Calculated properties

Calculations on nitrogen vacancy near the SiO2/GaN(1-100) interface (0.5 angstroms inside the GaN from interface 1, at a site with 3 Ga and 1 Si bonds) with HSE06 hybrid DFT (remark: one site in one model; a metastable level; includes a wider rearrangement of the stack; this method missed its lab check; includes rebonding) yield a vertical CTL from q = +2 to q = +1 with respect to the GaN VBM of 2.49 eV, a lattice relaxation energy following the vertical +2 → +1 transition of 1.16 eV, a vertical CTL from q = +1 to q = +2 with respect to the GaN VBM of 0.21 eV, a lattice relaxation energy following the vertical +1 → +2 transition of 1.13 eV and a mass-weighted structural difference between the equilibrium geometries in charge states +2 and +1 of 5.2 amu^½ Å.